Calculated properties

Task: estimate the r2SCAN meta-GGA result for NaHgBi [F-43m, no. 216].
Answer: volume per atom 29.0 Å3/atom